DFT results

ZrPo (space group P6$_{3}$/mmc), +1.5% [1-100] uniaxial strain by r2SCAN+SOC -> D(E) averaged from about 0.2 eV below to about 0.2 eV above E$_{F}$ 0.336 states/eV per atom
Zr$_{3}$Bi$_{2}$As (space group Cmcm) by r2SCAN -> volume per atom 23.3 A^3/atom
ScO$_{2}$ (space group Fm-3m) by MACE-MPA-0 (machine-learned potential) -> ΔE (vs. C2/m phase) 273.9 meV atom⁻¹
CSe2 (space group P42/mnm), at 2 GPa by PET-MAD-S 1.6+D3(BJ) (machine-learned potential) (remark: without LO-TO splitting) -> highest optical phonon frequency at Γ 1306 cm⁻¹